[r²SCAN] Ti3GdTe6 (R-3): max. atomic moment = 7.06 μ_B, net magnetization = 0.32 T, unsigned degree of spin polarisation at EF = 66 %
[r²SCAN] UWN2 (Pnma): average volume per atom = 12.3 A^3/atom